DFT results

o-ZrO2 (Pca2₁, polar), film orientation (001), biaxial strain ε = +1%
functional: r²SCAN+rVV10
remark: not checked against measurements
εr^S (static, mean): 26.1
static dielectric constant perpendicular to the film plane at constant strain: 27.6
⟨ε∞⟩: 5.06
static dielectric tensor component ε11 at fixed strain, with 1 along the long axis a: 22.0
ε22^S (static): 28.9
static relative permittivity εr along the polar c-axis at constant strain: 27.6

monoclinic (P21/c) Hf0.5Zr0.5O2 with La on 6.25% of the cation sites and P on 6.25% of the cation sites, stress-free, one quasi-random Hf14Zr14La2P2O64 cell
functional: DFT-LDA
εr^S (static, mean): 18.8
smallest principal value of εr^S (static): 16.2
intermediate principal clamped static permittivity ε^S: 18.2
largest principal static relative permittivity ε^S: 22.0

polar orthorhombic (Pca21) HfO2 with Pr on 6.25% of the cation sites and compensating vacancies on 1.56% of the O sites, stress-free, one quasi-random Hf30Pr2O63 cell
functional: r²SCAN+rVV10
εr^S (static, mean): 21.7
static dielectric tensor component ε11 at fixed strain, with 1 along the long axis a: 19.4
ε22^S (static): 22.9
static relative permittivity εr along the polar c-axis at constant strain: 22.9

P42/nmc tetragonal Hf0.5Zr0.5O2, Y on 12.5% of cation sites, compensating O vacancies on 3.12% of O sites, coherent with the (001) plane of the polar phase at -2% biaxial strain, in its own most stable orientation, one SQS supercell (Hf14Zr14Y4O62)
functional: r²SCAN+rVV10
remark: this method missed its lab check
εr^S (static, mean): 30.1
static relative permittivity perpendicular to the film (constant strain, fourfold axis normal to the film): 23.2
smallest principal value of εr^S (static): 23.1
intermediate principal clamped static permittivity ε^S: 32.0
largest principal static relative permittivity ε^S: 35.1

perovskite phase of BaZrO3, monodomain I4/mcm phase under -3% (001) epitaxial strain, pseudocubic axes chosen so that a ≤ b, 0 K, lattice vectors fixed
functional: r²SCAN+rVV10 with PBEsol's Born charges and ε∞
remark: not checked against measurements
isotropic average of the static dielectric tensor: 41.1
static out-of-plane permittivity: 67.1
εs along a: 28.1
static εr along b: 28.1
zero-frequency relative permittivity for E ∥ c: 67.1

polar orthorhombic (Pca21) Hf0.5Zr0.5O2 with Ge on 6.25% of the cation sites, (001) film at 0% biaxial strain, one quasi-random Hf15Zr15Ge2O64 cell
functional: r²SCAN+rVV10
remark: not checked against measurements
εr^S (static, mean): 24.2
static dielectric constant perpendicular to the film plane at constant strain: 26.7
⟨ε∞⟩: 4.85
static dielectric tensor component ε11 at fixed strain, with 1 along the long axis a: 19.4
ε22^S (static): 26.6
static relative permittivity εr along the polar c-axis at constant strain: 26.7

Ge-substituted ZrO2 with the tetragonal P42/nmc structure and an Ge cation fraction of 3.12%, no applied stress, one SQS realization with cell contents Zr31GeO64
functional: r²SCAN
remark: the same calculation in r2SCAN+rVV10 missed its lab check
εr^S (static, mean): 48.1
smallest principal value of εr^S (static): 18.7
intermediate principal clamped static permittivity ε^S: 62.3
largest principal static relative permittivity ε^S: 63.2

monoclinic (P21/c) Hf0.5Zr0.5O2 with Ga on 6.25% of the cation sites and Ta on 6.25% of the cation sites, stress-free, one quasi-random Hf14Zr14Ga2Ta2O64 cell
functional: HSE
εr^S (static, mean): 18.9
smallest principal value of εr^S (static): 15.9
intermediate principal clamped static permittivity ε^S: 19.5
largest principal static relative permittivity ε^S: 21.1

ZrO2:Si (Pca2₁, Si on 6.25% of cation sites), (111) film, -1% epitaxial strain, one Zr30Si2O64 SQS supercell
functional: r²SCAN+rVV10
remark: not checked against measurements
εr^S (static, mean): 27.2
static dielectric constant perpendicular to the film plane at constant strain: 28.2
⟨ε∞⟩: 4.92
static dielectric tensor component ε11 at fixed strain, with 1 along the long axis a: 19.3
ε22^S (static): 28.6
static relative permittivity εr along the polar c-axis at constant strain: 33.8

P42/nmc tetragonal Hf0.5Zr0.5O2, Gd on 12.5% of cation sites, compensating O vacancies on 3.12% of O sites, coherent with the (111) plane of the polar phase at +2% biaxial strain, in its own most stable orientation, one SQS supercell (Hf14Zr14Gd4O62)
functional: r²SCAN+rVV10
remark: this method missed its lab check; the tetragonal cell is distorted, and is tetragonal only on average; linear only in small fields
εr^S (static, mean): 43.8
static relative permittivity perpendicular to the film plane, strain held fixed, 4-fold axis inclined about 55° to the normal: 25.5
smallest principal value of εr^S (static): 24.3
intermediate principal clamped static permittivity ε^S: 36.2
largest principal static relative permittivity ε^S: 71.0

scandium and tungsten co-doped Hf0.5Zr0.5O2, monoclinic P21/c polymorph, 6.25% and 3.12% of cation sites respectively, no applied stress, one SQS realization with cell contents Zr15Hf14Sc2WO64
functional: r²SCAN+rVV10
εr^S (static, mean): 19.0
smallest principal value of εr^S (static): 15.4
intermediate principal clamped static permittivity ε^S: 19.9
largest principal static relative permittivity ε^S: 21.8

polar orthorhombic (Pca21) Hf0.5Zr0.5O2 with Sr on 6.25% of the cation sites and compensating vacancies on 3.12% of the O sites, (001) film, -2% epitaxial strain, one Hf15Zr15Sr2O62 SQS supercell
functional: DFT-LDA
remark: not checked against measurements
εr^S (static, mean): 22.2
static dielectric constant perpendicular to the film plane at constant strain: 25.4
⟨ε∞⟩: 5.22
static dielectric tensor component ε11 at fixed strain, with 1 along the long axis a: 19.3
ε22^S (static): 21.9
static relative permittivity εr along the polar c-axis at constant strain: 25.4

tetragonal (P42/nmc) Hf0.5Zr0.5O2 with La on 6.25% of the cation sites and F on 3.12% of the anion sites, stress-free, one quasi-random Hf15Zr15La2O62F2 cell
functional: DFT-LDA
remark: the same calculation in r2SCAN+rVV10 missed its lab check
εr^S (static, mean): 41.3
smallest principal value of εr^S (static): 22.9
intermediate principal clamped static permittivity ε^S: 45.1
largest principal static relative permittivity ε^S: 56.0

anatase phase of TiO2, (100) film at +3% biaxial strain, space group Imma, the ideal anatase cell's axes, single domain at 0 K and fixed strain
functional: GGA-PBEsol
remark: the same calculation in r2SCAN+rVV10 missed its lab check
isotropic average of the static dielectric tensor: 76.9
static out-of-plane permittivity: 47.9
εs along a: 47.9
static εr along b: 153
zero-frequency relative permittivity for E ∥ c: 29.6

HfO2 in the monoclinic P21/c phase, εxx = εyy = -3% referred to the polar phase's (101) plane, this phase's own lowest-energy orientation
functional: r²SCAN
remark: not checked against measurements; the monoclinic phase is strongly distorted
εr^S (static, mean): 25.3
static permittivity normal to the film (at fixed strain, with its long axis at about 45° to the film's normal, its twofold axis in the film's plane and the normal within its acute angle): 19.6
⟨ε∞⟩: 4.54
smallest principal value of εr^S (static): 15.8
intermediate principal clamped static permittivity ε^S: 21.3
largest principal static relative permittivity ε^S: 39.0

perovskite SrTiO3:Ba (3 Ba_Sr per 4 f.u.), lowest arrangement found, (001) film at -2% biaxial strain, space group P4mm, pseudocubic axes a ≤ b, single domain at 0 K and fixed strain
functional: GGA-PBEsol
remark: the same calculation in r2SCAN+rVV10 missed its lab check; for one orientation of the dopants; the cell is polar, so this may be a frozen ferroelectric's response; omits the quantum motion that keeps real SrTiO3 non-polar
isotropic average of the static dielectric tensor: 112
static out-of-plane permittivity: 27.3
εs along a: 155
static εr along b: 155
zero-frequency relative permittivity for E ∥ c: 27.3

polar orthorhombic (Pca21) Hf0.5Zr0.5O2 with Zn on 6.25% of the cation sites and compensating vacancies on 3.12% of the O sites, stress-free, one quasi-random Hf15Zr15Zn2O62 cell
functional: HSE
εr^S (static, mean): 23.0
static dielectric tensor component ε11 at fixed strain, with 1 along the long axis a: 19.9
ε22^S (static): 23.7
static relative permittivity εr along the polar c-axis at constant strain: 25.4

polar orthorhombic (Pca21) Hf0.5Zr0.5O2 with Nd on 12.5% of the cation sites and compensating vacancies on 3.12% of the O sites, no applied stress, one SQS realization with cell contents Hf14Zr14Nd4O62
functional: DFT-LDA
εr^S (static, mean): 24.8
static dielectric tensor component ε11 at fixed strain, with 1 along the long axis a: 21.4
ε22^S (static): 25.4
static relative permittivity εr along the polar c-axis at constant strain: 27.7

polar orthorhombic (Pca21) ZrO2 with In on 12.5% of the cation sites and compensating vacancies on 3.12% of the O sites, no applied stress, one SQS realization with cell contents Zr28In4O62
functional: GGA-PBEsol
εr^S (static, mean): 26.5
static dielectric tensor component ε11 at fixed strain, with 1 along the long axis a: 22.4
ε22^S (static): 26.6
static relative permittivity εr along the polar c-axis at constant strain: 30.6

polar orthorhombic (space group No. 29) ZrO2 co-substituted with Y (12.5% of cation sites) and Ge (6.25% of cation sites) plus compensating O-site vacancies (3.12% of O sites), no applied stress, one SQS realization with cell contents Zr26Y4Ge2O62
functional: HSE
remark: the polar phase is strongly distorted
εr^S (static, mean): 28.4
static dielectric tensor component ε11 at fixed strain, with 1 along the long axis a: 21.2
ε22^S (static): 26.6
static relative permittivity εr along the polar c-axis at constant strain: 37.3

perovskite SrTiO3 with 1 Y and 1 Ta both substituting for Ti per 4 formula units, 0 K clamped monodomain response, lowest-energy atomic arrangement found, zero-stress geometry in P1, axes apc ≤ bpc ≤ cpc
functional: GGA-PBEsol
remark: the same calculation in r2SCAN+rVV10 missed its lab check; the cell is polar, so this may be a frozen ferroelectric's response; omits the quantum motion that keeps real SrTiO3 non-polar
isotropic average of the static dielectric tensor: 47.9
εs along a: 77.0
static εr along b: 33.2
zero-frequency relative permittivity for E ∥ c: 33.6

monoclinic (P21/c) ZrO2 with Cr on 18.8% of the cation sites and compensating vacancies on 4.69% of the O sites, stress-free, one quasi-random Zr26Cr6O61 cell
functional: HSE
εr^S (static, mean): 18.4
smallest principal value of εr^S (static): 15.9
intermediate principal clamped static permittivity ε^S: 19.4
largest principal static relative permittivity ε^S: 20.0

perovskite phase of SrHfO3, (111) film at 0% biaxial strain, space group Pnma, pseudocubic axes a ≤ b ≤ c, single domain at 0 K and fixed strain
functional: r²SCAN+rVV10 with PBEsol's Born charges and ε∞
remark: not checked against measurements
isotropic average of the static dielectric tensor: 27.7
static out-of-plane permittivity: 29.0
εs along a: 28.2
static εr along b: 27.4
zero-frequency relative permittivity for E ∥ c: 27.4

P42/nmc tetragonal Hf0.5Zr0.5O2, La on 6.25% of cation sites, compensating O vacancies on 1.56% of O sites, coherent with the (111) plane of the polar phase at -2% biaxial strain, in its own most stable orientation, one SQS supercell (Hf15Zr15La2O63)
functional: DFT-LDA
remark: the same calculation in r2SCAN+rVV10 missed its lab check; the tetragonal cell is distorted, and is tetragonal only on average
εr^S (static, mean): 28.6
static relative permittivity perpendicular to the film plane, strain held fixed, 4-fold axis inclined about 55° to the normal: 27.2
smallest principal value of εr^S (static): 20.8
intermediate principal clamped static permittivity ε^S: 29.9
largest principal static relative permittivity ε^S: 35.3